LaIrGeN (space group P4/nmm) / r2SCAN (remark: metallic, and in good metals electrons carry most of the heat) / B/G 2.06 / P-wave velocity V_P 5.11 km s⁻¹ / shear sound velocity 2.78 km s⁻¹ / mean sound velocity v_m 3.10 km s⁻¹ / θ_Debye 355 K / κ_min 0.88 W/m-K
C18H12F4I2N2 (space group P-1) / r²SCAN+rVV10 / B/G 1.97 / P-wave velocity V_P 3.32 km s⁻¹ / shear sound velocity 1.82 km s⁻¹ / mean sound velocity v_m 2.03 km s⁻¹ / θ_Debye 268 K / κ_min 0.76 W/m-K
SrZnOSe (space group Cmc21) / r2SCAN / B/G 2.09 / P-wave velocity V_P 4.55 km s⁻¹ / shear sound velocity 2.46 km s⁻¹ / mean sound velocity v_m 2.74 km s⁻¹ / θ_Debye 296 K / κ_min 0.69 W/m-K
LaHf2Zn9 (space group R-3m) / r2SCAN (remark: metallic, and in good metals electrons carry most of the heat) / B/G 1.77 / P-wave velocity V_P 4.46 km s⁻¹ / shear sound velocity 2.53 km s⁻¹ / mean sound velocity v_m 2.81 km s⁻¹ / θ_Debye 327 K / κ_min 0.81 W/m-K
CoFe5(PO4)6 (space group R3) / r²SCAN+U / B/G 2.85 / P-wave velocity V_P 8.01 km s⁻¹ / shear sound velocity 3.92 km s⁻¹ / mean sound velocity v_m 4.40 km s⁻¹ / θ_Debye 575 K / κ_min 1.7 W/m-K
SmB6O8[B(OH)3](OH)5 (space group P-1) / r²SCAN+rVV10 / B/G 1.71 / P-wave velocity V_P 5.07 km s⁻¹ / shear sound velocity 2.91 km s⁻¹ / mean sound velocity v_m 3.23 km s⁻¹ / θ_Debye 463 K / κ_min 1.4 W/m-K
YPd12Bi3 (space group P4/mmm) / r2SCAN (remark: metallic, and in good metals electrons carry most of the heat) / B/G 3.40 / P-wave velocity V_P 4.03 km s⁻¹ / shear sound velocity 1.85 km s⁻¹ / mean sound velocity v_m 2.09 km s⁻¹ / θ_Debye 241 K / κ_min 0.65 W/m-K
La8IrSe4S3 (space group R-3m) / r²SCAN+rVV10 (remark: metallic, and in good metals electrons carry most of the heat) / B/G 2.04 / P-wave velocity V_P 4.35 km s⁻¹ / shear sound velocity 2.37 km s⁻¹ / mean sound velocity v_m 2.64 km s⁻¹ / θ_Debye 262 K / κ_min 0.56 W/m-K
ScCo4Al3 (space group P4/mmm) / r2SCAN (remark: metallic, and in good metals electrons carry most of the heat) / B/G 1.25 / P-wave velocity V_P 6.97 km s⁻¹ / shear sound velocity 4.34 km s⁻¹ / mean sound velocity v_m 4.78 km s⁻¹ / θ_Debye 616 K / κ_min 1.6 W/m-K
Ca3Pd4Ga2 (space group C2/m) / r2SCAN (remark: metallic, and in good metals electrons carry most of the heat) / B/G 2.91 / P-wave velocity V_P 4.14 km s⁻¹ / shear sound velocity 2.01 km s⁻¹ / mean sound velocity v_m 2.26 km s⁻¹ / θ_Debye 244 K / κ_min 0.60 W/m-K
LaAs2P3 (space group P21/m) / r2SCAN / B/G 1.62 / P-wave velocity V_P 4.27 km s⁻¹ / shear sound velocity 2.48 km s⁻¹ / mean sound velocity v_m 2.76 km s⁻¹ / θ_Debye 291 K / κ_min 0.65 W/m-K
Mg2PtAu (space group P4/mmm) / r2SCAN (remark: metallic, and in good metals electrons carry most of the heat) / B/G 3.55 / P-wave velocity V_P 3.69 km s⁻¹ / shear sound velocity 1.67 km s⁻¹ / mean sound velocity v_m 1.88 km s⁻¹ / θ_Debye 220 K / κ_min 0.60 W/m-K
BaAu2SnSeS3 (space group P1) / r²SCAN+rVV10 / B/G 2.97 / P-wave velocity V_P 2.78 km s⁻¹ / shear sound velocity 1.34 km s⁻¹ / mean sound velocity v_m 1.51 km s⁻¹ / θ_Debye 150 K / κ_min 0.34 W/m-K
double perovskite Gd2MgIrO6 / r2SCAN / B/G 2.50 / P-wave velocity V_P 5.56 km s⁻¹ / shear sound velocity 2.84 km s⁻¹ / mean sound velocity v_m 3.18 km s⁻¹ / θ_Debye 417 K / κ_min 1.2 W/m-K
ZrTe5 (space group Cm) / r²SCAN+rVV10 / B/G 1.57 / P-wave velocity V_P 2.59 km s⁻¹ / shear sound velocity 1.52 km s⁻¹ / mean sound velocity v_m 1.68 km s⁻¹ / θ_Debye 157 K / κ_min 0.31 W/m-K
TiNiPtZn (space group I-4m2) / r2SCAN (remark: metallic, and in good metals electrons carry most of the heat) / B/G 2.92 / P-wave velocity V_P 5.01 km s⁻¹ / shear sound velocity 2.43 km s⁻¹ / mean sound velocity v_m 2.73 km s⁻¹ / θ_Debye 341 K / κ_min 0.97 W/m-K